Calculated properties

formula	symmetry	functional	electron effective mass [electron masses]
Rb2SnSbH	P21/m	r²SCAN+rVV10	0.21
MoAc6O12	R-3	r²SCAN	8.90
BiAgOF2	Cmcm	r²SCAN	0.59
RhMgCa2O6	P21/c	r²SCAN	1.00
Na2CdUTe4	P2/m	r²SCAN+rVV10	18.00
CaEu2V2O8	R-3m	r²SCAN	2.30
Zn2P2O7	C2	r²SCAN	0.54
C10H7BrN2O2	P-1	r²SCAN+rVV10	5.00
K2Ir(NH3)Cl5	Pnma	r²SCAN	1.00
NpDy2Tl2S6	C2/m	r²SCAN+rVV10	4.90
Cu2CdSnSe2S2	Fmm2	r²SCAN	0.09
MnS2	P63mc	r²SCAN+rVV10	1.10
Ag3SbBr2Cl6	C2/m	r²SCAN+rVV10	2.00
C5H5CoN2S2	P21/c	r²SCAN+rVV10	5.50
Cr10Ni3O18	P-3	r²SCAN+U	14.00
InMnTlCl4	P21/m	r²SCAN+U+rVV10	0.60